Simulation summary

* ordered Sc0.8In0.2N in R-3m, No. 166: PET-OMAD-S (machine-learned potential) formation energy -1.63 eV per atom